{"compound": "(010) orthorhombic Ge1 Si1 surface", "space_group": "Imm2", "system": "7.9-Å-thick slab passivated with hydrogen", "method": "HSE06@PBE", "calculated band gap [eV]": 1.80, "expt.": "Si0.5Ge0.5 (alloy, amorphous): optical gap = 1.43 eV (film, hydrogenated a-Si,Ge:H, about 50 at.% Ge, magnetron sputtered, Tauc plot)"}
{"compound": "hexagonal Nb1 Se2 Te2 W1", "space_group": "P-6m2", "method": "rVV10", "unit-cell edge length a [Å]": 3.502, "c-axis length [Å]": 13.88}
{"compound": "chalcopyrite magnesium silicon nitride", "system": "neutral antisite Si on the N sublattice (Si_N), 32-site supercell", "method": "PBE0", "calculated energy gap between occupied and unoccupied states [eV]": 1.570, "total magnetic moment per cell [Bohr magnetons]": 1, "max. atomic spin moment ms [Bohr magnetons]": 0.248}
{"compound": "orthorhombic O5 Ti1 W1", "space_group": "Pmn21", "method": "PET-OMat-S (machine-learned potential)", "remark": "without LO-TO splitting", "highest-frequency Γ mode without LO–TO splitting [1/cm]": 944}
{"compound": "brucite MgH2O2", "space_group": "P-3m1", "system": "sheet, 1 layer", "method": "rev-vdW-DF2", "electron affinity [eV]": 1.63}
{"compound": "trigonal Mo1 S1 Se1", "space_group": "P-3m1", "method": "PET-MAD-S 1.6+D3(BJ) (machine-learned potential)", "formation energy per atom [eV atom⁻¹]": -0.90}
{"compound": "(001) monoclinic Pd1 Pt1 Se4 surface", "space_group": "P21/c", "system": "8.9 Å thin film", "method": "PBEsol", "calculated band gap [eV]": 0.33}
{"compound": "(100) tetragonal Bi1 Cu1 O1 Se1 surface", "space_group": "P4/nmm", "system": "3.9 Å thin film", "method": "LDA+U", "calculated band gap [eV]": 0.60, "expt.": "bulk Bi1 Cu1 O1 Se1 (ZrCuSiAs type, P4/nmm): band gap = 0.8 eV"}
{"compound": "rhombohedral Al3 As2 Ga1 N2", "space_group": "R3m", "system": "neutral antisite As on the Al sublattice (As_Al) (site 3 of 3), 32-site supercell", "method": "PBEsol", "remark": "doubtful", "near-Fermi-level density of states (DOS, window half-width ≈ 0.4 eV) [states/eV per atom]": 0.193}
{"compound": "wurtzite MgO", "space_group": "P63mc", "method": "MS2", "calculated lowest direct band-gap energy E_dir [eV]": 3.798, "expt.": "MgO (rock-salt, Fm-3m): band gap = 7.8 eV (approximate)"}
{"compound": "orthorhombic Hf1 O4 V1", "space_group": "Pmn21", "system": "neutral antisite vanadium on the Hf sublattice, 24-site supercell", "method": "mBJ", "remark": "doubtful", "calculated width of the largest electronic gap close to EF [eV]": 0.733}
{"compound": "(001) monoclinic manganese tungstate surface", "space_group": "P2/c", "system": "5.0 Å thin film", "method": "PBE", "electron affinity [eV]": 3.98}
{"compound": "monoclinic Bi1 Sb3 Se2 Te4", "space_group": "Cm", "method": "PBE+D3(BJ)", "mean interlayer spacing ⟨d⟩ [Å]": 9.819}
{"compound": "(010) monoclinic Nb1 O5 V1 surface", "space_group": "Cm", "system": "7.4 Å thin film", "method": "PBE0+D3(BJ)-ATM", "calculated lowest direct band-gap energy E_dir [eV]": 4.297}
{"compound": "monoclinic Hf3 S1 Se5", "space_group": "Cm", "system": "2D sheet, layer number N = 1", "method": "PBE", "electron affinity [eV]": 5.02}
{"compound": "Sr2FeH6", "space_group": "Fm-3m", "system": "neutral Fe vacancy, 36-atom cell", "method": "r²SCAN", "calculated width of the largest electronic gap close to EF [eV]": 1.141, "calculated energy gap between occupied and unoccupied states [eV]": 0.000}